Calculated properties

Calculations on W(CO)6 adsorbed on a full inhibitor layer of aniline (bound by aniline + OH* → C6H6N* + H2O; 4.5 per nm²), less one molecule per cell, on OH-terminated amorphous Al2O3 (7.2 OH nm⁻²) (1.11 nm² cell) with rev-vdW-DF2//r2SCAN+rVV10 (remark: not checked against measurements; one patch of a glass that a learned potential made; the slab has a lower form) yield a molecular adsorption energy (negative if bound) of -0.42 eV.